HSE06 ΔSCF on r2SCAN geometries predicts that a Zn atom (neighbours O at 1.94, 2.04 and 2.06 Å; H at 1.62 Å; nearest metal In at 3.02 Å; 1.62 Å from the defect) at an O vacancy holding one H (charge -1; as H on metal; the missing O was bonded to 1 In, 1 Ga and 2 Zn; nearest metals Ga at 2.0 Å, Zn at 2.1 Å, Zn at 2.1 Å, In at 2.5 Å and Ga at 3.3 Å) in In-Ga-Zn oxide (amorphous, 3:1:2 metal atomic ratio) (remark: not checked against measurements; a learned potential made the glass; it may ionize in a larger cell; metals trap two of the electrons, and in HSE06 such forms are almost never as stable as charge +1; without the cell's charged background, about 0.2 eV higher per unit of positive charge) has a Zn 2p core-level binding energy shift relative to the Zn average in the defect-free film of 0.10 eV. HSE06 ΔSCF on r2SCAN geometries gives a Zn atom (neighbours O at 1.98, 1.99, 1.99 and 2.08 Å; H at 1.83 Å; nearest metal Zn at 2.91 Å; 1.83 Å from the defect) at interstitial H (charge -1; as H on metal; nearest metals Zn at 1.8 Å, In at 1.9 Å, In at 2.3 Å, Zn at 2.8 Å and Zn at 3.2 Å) in amorphous In-Zn oxide (In:Zn = 1:2) (remark: not checked against measurements; a learned potential made the glass; usually not the lowest form at this charge; includes a lasting rearrangement of the glass; without the cell's charged background, about 0.2 eV higher per unit of positive charge) a Zn 2p core-level binding energy shift relative to the Zn average in the defect-free film of -0.13 eV. LAK ΔSCF on r2SCAN geometries predicts that a Zn atom (neighbours O at 1.83, 1.89 and 1.99 Å; nearest metal Zn at 2.82 Å; 2.47 Å from the defect) at an O vacancy (charge +2; the missing O was bonded to 1 Ga and 3 Zn; nearest metals Zn at 2.0 Å, Zn at 2.5 Å, Zn at 2.8 Å, Zn at 2.8 Å and Ga at 3.0 Å) in In-Ga-Zn oxide (amorphous, 1:3:6 metal atomic ratio) (remark: not checked against measurements; a learned potential made the glass; includes a lasting rearrangement of the glass; without the cell's charged background, about 0.2 eV higher per unit of positive charge) has a Zn 2p core-level binding energy shift relative to the Zn average in the defect-free film of 1.10 eV. LAK ΔSCF on r2SCAN geometries predicts that a Zn atom (neighbours O at 1.91, 1.94, 1.98 and 2.14 Å; nearest metal Ga at 2.76 Å; 2.2 Å from the defect) at interstitial H (charge +1; as a hydroxyl; nearest metals Zn at 2.2 Å, Zn at 2.5 Å, Ga at 2.7 Å, Zn at 2.7 Å and Ga at 2.8 Å) in Ga-Zn-O in the amorphous phase (Ga:Zn at. ratio 1:1) (remark: not checked against measurements; a learned potential made the glass; includes a lasting rearrangement of the glass; without the cell's charged background, about 0.2 eV higher per unit of positive charge) has a Zn 2p core-level binding energy shift relative to the Zn average in the defect-free film of 0.25 eV. r2SCAN ΔSCF predicts that a random atom in In-Ga-Zn oxide (amorphous, 4:1:1 metal atomic ratio) (defect-free) (remark: not checked against measurements; a learned potential made the glass) has a Zn 2p XPS binding-energy shift from the element's mean in the defect-free film (14-site average) of -0.08 eV, a Zn 2p core-level binding energy shift relative to the Zn average in the defect-free film (minimum over 14 sites) of -0.36 eV, a shift in Zn 2p core-electron binding energy (ΔCEBE) from the Zn average of the film without defects, maximum of 14 sites of 0.29 eV, a Zn 2p binding energy shift scatter (1σ, 14 sites) of 0.22 eV, an avg. ΔBE(Zn 2p) (8 sites bonded to 4 O, vs. mean Zn BE of the defect-free film) of 0.00 eV and an avg. ΔBE(Zn 2p) (6 sites bonded to 5 O, vs. mean Zn BE of the defect-free film) of -0.18 eV. PBEsol ΔSCF on r2SCAN geometries gives Al on Ga's site next to Zn on Ga's site in wurtzite GaN (P63mc) (charge -1, atom: Zn with 4 N at 2.02 to 2.03 Å, part of the defect) (remark: such values missed their lab check, which had only other elements) a Zn 2p XPS chemical shift vs. Zn on the Ga site (q = -1) of 0.04 eV. HSE06 ΔSCF on r2SCAN geometries predicts that a Zn atom (neighbours O at 1.90, 1.92, 2.01 and 2.08 Å; nearest metal Ga at 3.01 Å; 2.35 Å from the defect) at an O vacancy (charge +2; the missing O was bonded to 2 In, 1 Ga and 1 Zn; nearest metals In at 2.3 Å, Zn at 2.3 Å, In at 2.9 Å, Ga at 2.9 Å and Ga at 3.4 Å) in In-Ga-Zn oxide (amorphous, 2:3:1 metal atomic ratio) (remark: not checked against measurements; a learned potential made the glass; without the cell's charged background, about 0.2 eV higher per unit of positive charge) has a Zn 2p core-level binding energy shift relative to the Zn average in the defect-free film of 0.01 eV. LAK ΔSCF on r2SCAN geometries gives a Zn atom (with a share of the trapped electrons; neighbours O at 2.01, 2.10 and 2.11 Å; nearest metal Ga at 2.40 Å; 1.58 Å from the defect) at an O vacancy with one H 2.5 Å away (charge -1; as H on metal; the missing O was bonded to 2 Ga and 2 Zn; the metals nearest to the vacant site are Zn at 1.6 Å, Ga at 2.1 Å, Ga at 2.2 Å, Zn at 2.4 Å and Ga at 3.6 Å) in Ga-Zn-O in the amorphous phase (Ga:Zn at. ratio 2:1) (remark: not checked against measurements; a learned potential made the glass; metals trap two of the electrons; without the cell's charged background, about 0.2 eV higher per unit of positive charge) a Zn 2p core-level binding energy shift relative to the Zn average in the defect-free film of -0.10 eV. LAK ΔSCF on r2SCAN geometries predicts that a Zn atom (with a share of the trapped electrons; neighbours O at 1.93, 1.99 and 2.00 Å; nearest metal Zn at 2.43 Å; 2.31 Å from the defect) at interstitial H (charge -1; as a hydroxyl; nearest metals Zn at 2.0 Å, Zn at 2.3 Å, Zn at 2.5 Å, Zn at 2.5 Å and Zn at 2.8 Å) in In-Zn-O in the amorphous phase (In:Zn at. ratio 1:5) (remark: not checked against measurements; a learned potential made the glass; it may ionize in a larger cell; metals trap two of the electrons, and in HSE06 such forms are almost never as stable as charge +1; without the cell's charged background, about 0.2 eV higher per unit of positive charge) has a Zn 2p core-level binding energy shift relative to the Zn average in the defect-free film of -0.30 eV. r2SCAN ΔSCF gives a Zn atom (neighbours O at 1.94, 2.00 and 2.04 Å; H at 1.58 Å; nearest metal Zn at 2.95 Å; 1.58 Å from the defect) at interstitial H (charge -1; as H on metal; nearest metals Zn at 1.6 Å, In at 1.9 Å, Zn at 2.4 Å, Zn at 3.1 Å and Zn at 3.4 Å) in amorphous In-Zn oxide (In:Zn = 1:3) (remark: not checked against measurements; a learned potential made the glass; usually not the lowest form at this charge; without the cell's charged background, about 0.2 eV higher per unit of positive charge) a Zn 2p core-level binding energy shift relative to the Zn average in the defect-free film of 0.11 eV. r2SCAN ΔSCF gives a Zn atom (with a share of the trapped electrons; neighbours O at 1.94, 2.11 and 2.26 Å; nearest metal Zn at 2.37 Å; 3.62 Å from the defect) at interstitial H (charge -1; as a hydroxyl; nearest metals Ga at 2.3 Å, Zn at 2.4 Å, Ga at 2.6 Å, Ga at 2.7 Å and Zn at 2.8 Å) in Ga-Zn-O in the amorphous phase (Ga:Zn at. ratio 1:2) (remark: not checked against measurements; a learned potential made the glass; it may ionize in a larger cell; metals trap two of the electrons, and in HSE06 such forms are almost never as stable as charge +1; without the cell's charged background, about 0.2 eV higher per unit of positive charge) a Zn 2p core-level binding energy shift relative to the Zn average in the defect-free film of -0.50 eV. r2SCAN ΔSCF predicts that the nearest metal to an H on metal at an O vacancy holding one H (charge +1) in In-Ga-Zn oxide (amorphous, 5:1:3 metal atomic ratio) (remark: not checked against measurements; a learned potential made the glass; without the cell's charged background, about 0.2 eV higher per unit of positive charge; some sites include a lasting rearrangement of the glass) has an average Zn 2p binding energy shift for 6 sites occupied by Zn, with respect to the Zn average in the defect-free film of 0.55 eV, a min. ΔBE(Zn 2p) (6 Zn sites, vs. mean Zn BE of the defect-free film) of 0.38 eV and a maximum ΔE_B(Zn 2p) over 6 Zn-occupied sites, referenced to the mean for Zn in the defect-free film of 0.83 eV. LAK ΔSCF on r2SCAN geometries predicts that a Zn atom (neighbours O at 1.89, 1.92, 1.98 and 2.01 Å; nearest metal Ga at 2.86 Å) in Ga-Zn-O in the amorphous phase (Ga:Zn at. ratio 5:1) (defect-free, quenched sample 5) (remark: not checked against measurements; a learned potential made the glass) has a Zn 2p core-level binding energy shift relative to the Zn average in the defect-free film of -0.02 eV. HSE06 ΔSCF on r2SCAN geometries predicts that a metal with a share of the trapped electrons at interstitial H (charge -1; with two electrons trapped on metals) in low-density non-crystalline InGaZnO4 (mass density 4.75 g/cm³) (remark: not checked against measurements; a learned potential made the glass; without the cell's charged background, about 0.2 eV higher per unit of positive charge; some sites may ionize in a larger cell; some sites aren't minima in HSE06; some sites include a lasting rearrangement of the glass; most sites are probably less stable than at charge +1) has an average Zn 2p binding energy shift for 8 sites occupied by Zn, with respect to the Zn average in the defect-free film of -0.23 eV, a min. ΔBE(Zn 2p) (8 Zn sites, vs. mean Zn BE of the defect-free film) of -0.57 eV and a maximum ΔE_B(Zn 2p) over 8 Zn-occupied sites, referenced to the mean for Zn in the defect-free film of 0.19 eV. LAK ΔSCF on r2SCAN geometries predicts that a Zn atom (neighbours O at 1.96, 1.99 and 2.04 Å; H at 1.60 Å; nearest metal In at 3.06 Å; 1.6 Å from the defect) at an O vacancy holding one H (charge -1; as H on metal; the missing O was bonded to 2 In and 2 Zn; nearest metals Zn at 1.7 Å, In at 2.2 Å, Zn at 2.3 Å, In at 2.6 Å and Zn at 3.7 Å) in In-Ga-Zn oxide (amorphous, 3:1:1 metal atomic ratio) (remark: not checked against measurements; a learned potential made the glass; it may ionize in a larger cell; metals trap two of the electrons, and in HSE06 such forms are almost never as stable as charge +1; without the cell's charged background, about 0.2 eV higher per unit of positive charge) has a Zn 2p core-level binding energy shift relative to the Zn average in the defect-free film of -0.30 eV. HSE06 ΔSCF on r2SCAN geometries predicts that a Zn atom (with a share of the trapped electrons; neighbours O at 1.92, 2.07 and 2.34 Å; nearest metal In at 2.53 Å; 4.04 Å from the defect) at interstitial H (charge -1; as a hydroxyl; nearest metals Zn at 2.3 Å, Zn at 2.4 Å, Ga at 2.6 Å, Zn at 2.8 Å and Ga at 3.1 Å) in In-Ga-Zn oxide (amorphous, 1:2:1 metal atomic ratio) (remark: not checked against measurements; a learned potential made the glass; metals trap two of the electrons, and in HSE06 such forms are almost never as stable as charge +1; without the cell's charged background, about 0.2 eV higher per unit of positive charge) has a Zn 2p core-level binding energy shift relative to the Zn average in the defect-free film of 0.15 eV. LAK ΔSCF on r2SCAN geometries gives a Zn atom (neighbours O at 1.94, 2.04, 2.11 and 2.43 Å; H at 1.75 Å; nearest metal In at 3.07 Å; 1.75 Å from the defect) at an O vacancy with one H 3.4 Å away (charge -1; as H on metal; the missing O was bonded to 3 In and 1 Zn; the metals nearest to the vacant site are In at 1.7 Å, In at 2.0 Å, In at 2.4 Å, In at 2.5 Å and Zn at 3.7 Å) in In-Zn-O in the amorphous phase (In:Zn at. ratio 5:1) (remark: not checked against measurements; a learned potential made the glass; the structure isn't a minimum in HSE06; it may ionize in a larger cell; metals trap two of the electrons, and in HSE06 such forms are almost never as stable as charge +1; without the cell's charged background, about 0.2 eV higher per unit of positive charge) a Zn 2p core-level binding energy shift relative to the Zn average in the defect-free film of 0.54 eV. PBEsol ΔSCF on r2SCAN geometries gives a Ge_Zn center in sphalerite (ZnS) (charge 0, atom: Zn with 4 S at 2.32 to 2.33 Å, 3.9 Å from the defect) (remark: such values missed their lab check, which had only other elements) a Zn 2p binding energy shift with respect to the pristine bulk of -0.01 eV. HSE06 ΔSCF on r2SCAN geometries gives N on O's site next to Zn on Ga's site in β-Ga2O3 (C2/m) (charge 0, on the O site with 3 Ga at 1.84 to 1.94 Å and the Ga site with 4 O at 1.84 to 1.87 Å, atom: Zn with 3 O at 1.90 to 1.97 Å and 1 N at 2.00 Å, part of the defect) (remark: such values missed their lab check, which had only other elements) a Zn 2p XPS chemical shift vs. Zn on the Ga site (q = -1) of 0.54 eV. r2SCAN ΔSCF predicts that a Vac_Se center in zinc-blende ZnSe (F-43m, #216) (charge 0, atom: Zn with 3 Se at 2.38 Å, 3.0 Å from the defect) (remark: such values missed their lab check, which had only other elements) has a Zn 2p binding energy shift with respect to the pristine bulk of 0.57 eV, an initial-state component of the zinc 2p XPS chemical shift, referenced to the defect-free host of 0.55 eV and a final-state contribution to the Zn 2p core-level shift relative to the perfect crystal of 0.02 eV. HSE06 ΔSCF on r2SCAN geometries predicts that a Zn atom (neighbours O at 1.95, 1.98, 2.16 and 2.28 Å; H at 1.77 Å; nearest metal In at 3.10 Å; 1.77 Å from the defect) at interstitial H (charge -1; as H on metal; nearest metals Zn at 1.8 Å, In at 1.8 Å, In at 2.7 Å, Zn at 3.3 Å and Zn at 3.3 Å) in In-Ga-Zn oxide (amorphous, 3:2:1 metal atomic ratio) (remark: not checked against measurements; a learned potential made the glass; usually not the lowest form at this charge; without the cell's charged background, about 0.2 eV higher per unit of positive charge) has a Zn 2p core-level binding energy shift relative to the Zn average in the defect-free film of -0.26 eV. r2SCAN ΔSCF on HSE06 geometries predicts that a Zn atom (bonded to 3 O at 1.97 to 2.19 Å and 1 Ga at 2.39 Å; 1.9 Å from the defect's centre; 0.2 Å into the amorphous InGa3Zn2O8 from the interface) at an O vacancy (charge 0; 0.2 Å into the amorphous InGa3Zn2O8 from the interface) in a stack of amorphous InGa3Zn2O8 with an amorphous Al2O3 overlayer (remark: atoms' shifts narrowly missed their lab check; one small model of the interface) has a Zn 2p binding energy shift relative to the average inside the defect-free amorphous InGa3Zn2O8 of 0.39 eV. HSE06 ΔSCF on r2SCAN geometries predicts that a Zn atom (neighbours O at 1.90, 1.96, 2.03 and 2.08 Å; nearest metal Zn at 2.68 Å; 3.79 Å from the defect) at interstitial H (charge +1; as a hydroxyl; nearest metals Zn at 2.4 Å, Zn at 2.5 Å, Zn at 2.5 Å, In at 2.6 Å and In at 3.0 Å) in amorphous In-Ga-Zn oxide (In:Ga:Zn = 2:1:2) (remark: not checked against measurements; a learned potential made the glass; includes a lasting rearrangement of the glass; without the cell's charged background, about 0.2 eV higher per unit of positive charge) has a Zn 2p core-level binding energy shift relative to the Zn average in the defect-free film of -0.12 eV. LAK ΔSCF on r2SCAN geometries gives a Zn atom (neighbours O at 1.97, 1.98 and 1.99 Å; H at 1.68 Å; nearest metal Ga at 2.89 Å; 1.68 Å from the defect) at interstitial H (charge -1; as H on metal; nearest metals Zn at 1.7 Å, Zn at 1.7 Å, Ga at 2.6 Å, Ga at 3.0 Å and Zn at 3.6 Å) in amorphous In-Ga-Zn oxide (In:Ga:Zn = 1:3:2) (remark: not checked against measurements; a learned potential made the glass; usually not the lowest form at this charge; without the cell's charged background, about 0.2 eV higher per unit of positive charge) a Zn 2p core-level binding energy shift relative to the Zn average in the defect-free film of 0.02 eV.